Computed values

Ca1 Cu2 O4 in I4₁/a, Zn on the Cu site (ZnCu), 1 of 8 replaced by LDA+U (remark: doubtful: a missing or small moment may come from starting with too little spin, or none) → net spin moment of the cell 0.000 μB, largest spin moment on one atom 0.000 μB
LiSc2BiO6 in R3, neutral Bi vacancy, 40-atom cell by GGA-PBEsol → net spin moment of the cell 5 μB, largest spin moment on one atom 0.593 μB
Hf2 Pt1 S3 Se3, Bi on the Se site (BiSe) (site 1 of 3) in a sheet, 1 of 9 replaced by r²SCAN (remark: doubtful) → net spin moment of the cell 0.333 μB, largest spin moment on one atom 0.099 μB
zircon-type lutetium vanadate, Sr on the Lu site (Sr_Lu), 1 of 6 replaced by r²SCAN+rVV10 → net spin moment of the cell 1 μB, largest spin moment on one atom 0.083 μB